DFT results

formula	case	functional	remark	result
a 2-atom In cluster on bare RuO2(110)	lowest form found, unreacted with the surface	DFT-PBEsol	the same calculation in r2SCAN+rVV10 missed its lab check; the slab's magnetism may be an artefact	binding energy per atom against isolated adatoms (positive if bound) 0.02 eV; energy to detach one atom as an isolated adatom 0.04 eV; binding energy per atom against free atoms (positive if bound) 3.10 eV
Mn3 cluster on freestanding monolayer MoS₂ with one in 16 top S atoms missing	lowest-energy isomer identified, without surface reaction	r2SCAN+rVV10	this method missed its lab check; each separated part has a vacancy of its own; rests on an intact structure that is metastable against reacting with the surface; the flat form isn't level	binding energy per atom against isolated adatoms (positive if bound) -1.01 eV; energy to detach one atom as an isolated adatom -1.36 eV
Nb_4 cluster on 1L-MoSe₂	lowest-energy isomer identified, without surface reaction	r2SCAN+rVV10	this method missed its lab check	binding energy per atom against isolated adatoms (positive if bound) 1.80 eV; energy to detach one atom as an isolated adatom 2.61 eV; energy per atom relative to the bulk metal 2.79 eV; binding energy per atom against free atoms (positive if bound) 3.97 eV